First-principles data

According to SevenNet-l3i5+D3(BJ) (machine-learned potential), KLiSbNbO6 (R3, No. 146) (remark: without LO-TO splitting) has a highest Γ-point phonon frequency of 843 1/cm.